HgPd6Te2 (space group I-4m2) | r²SCAN+rVV10 | volume per atom 19.5 Å³/atom
AlCaO6ScSi (space group P21/c) | HSE06 hybrid DFT | a-axis lattice thermal conductivity at room temperature (BTE, HSE06) 6.19 W/mK | HSE06 phonon thermal conductivity in the b direction at room temperature from Boltzmann transport theory 4.32 W/mK | phonon thermal conductivity along c at room temperature from Boltzmann transport calculations with the HSE06 hybrid functional 4.78 W/mK | phonon mean-free-path at a normalised accumulated thermal conductivity of 0.5 at room temperature (Peierls–Boltzmann equation, HSE06) 23.9 nm | direction-averaged LTC in the isotopically pure limit at room temperature (phonon BTE at the HSE06 level) 4.95 W/mK | 4ph share of the total scattering rate of heat-carrying phonons at room temperature (HSE06 phonon BTE) 10.0 %